Crystal, Space group, Case, Method, Remark, Substitution energy [eV]
MgZn5O6, "P3m1, no. 156", "Ag substitutional on Zn (site 2 of 5), sublattice concentration 1/15", r²SCAN, -, 4.2
LaNiBN, P4/nmm, "Zn substituting for Ni, 1 in 8", r²SCAN, doubtful: it includes the strain energy of another functional's geometry, 1.1